{"formula": "Ni₅Pt₃Si₄", "sg": "I4̄2m", "xc": "mBEEF", "N(E) within ~0.4 eV of EF [states/eV per atom]": 0.402, "E_mix (ref. Pt₂Si and Ni₂Si, both I4/mmm) [meV atom⁻¹]": -36.51}